Simulation summary

[PBEsol on r2SCAN geometries] aluminum (111) (clean starting surface, added chlorine coverage 7.3 nm⁻²), recoil ejection of AlCl from the surface, kick along the outward normal to the group fragment of 1 Al and 1 Cl as a whole with ligands that it shared with its neighbours, which has 8 Al-Al and 1 Cl-Al bonds to the surface and whose Al lies 5.72 Å below the highest atom, 0.83 nm² cell at 0 K (remark: the same calculation in r2SCAN missed its lab check on differences between elements' cohesive energies): frozen-atom removal energy (to take neutral fragment of 1 Al and 1 Cl far away with every atom frozen) = 2.76 eV
[r2SCAN+rVV10 on r2SCAN geometries] H/Si(110) (initially one H atop each surface Si) with 9.6 × 10¹⁴ cm⁻² of the H replaced by F, recoil ejection of SiF from the surface, whole SiF group kicked along the outward surface normal, 3 Si–Si bonds to the surface, group's Si atom 1.34 Å below the topmost atom, 1.25 nm² cell, 0 K (remark: the same calculation in r2SCAN missed its lab check on differences between elements' cohesive energies): rigid separation energy of neutral SiF from the surface (no atoms relaxed) = 6.55 eV
[r2SCAN] molybdenum (110) (clean starting surface, added fluorine coverage 4.8 nm⁻²), recoil ejection of MoF from the surface, MoF with its shared ligands kicked outward normal to the surface, its Mo bonded to 10 surface Mo and 1 surface F atoms, its F atoms making 2 bonds to surface Mo, Mo 1.37 Å under the uppermost atom, 0.84 nm², 0 K (remark: this method missed its lab check on differences between elements' cohesive energies): rigid separation energy of neutral MoF from the surface (no atoms relaxed) = 8.54 eV
[RPBE on r2SCAN geometries] monoclinic-phase HfO2 (-111), bare prior to replacing O with 2 F (3.1 per square nanometre), recoil ejection of HfF from the surface, kick away from the surface along its normal, on HfF as a whole incl. bridging ligands, 4 Hf-O, 2 Hf-F and 1 F-Hf anchoring bonds, Hf 1.78 Å below the topmost atom, 1.31 nm² cell, 0 K (remark: not checked against measurements): rigid separation energy of neutral HfF from the surface (no atoms relaxed) = 19.07 eV